Computed values

HLE17 run on hexagonal cadmium sulfide, uniaxially strained by +2% along [0001], zero transverse strain finished: calculated energy band gap = 2.14 eV; vs experimental value: unstrained CdS (wurtzite, P63mc): band gap 2.42 eV (at Γ)
DFT-HSE06 run on ScIn₃GaN₅ [R3m, #160], biaxial ε∥ = -0.75%, (0001) plane finished: calculated energy band gap = 1.46 eV